Simulation summary

According to revPBE, a 2D form of WMoS₄ (remark: doubtful: it includes the strain energy of another functional's geometry) has a mixing energy relative to isostructural WS₂ and MoS₂ sheets of -2.147 meV per atom.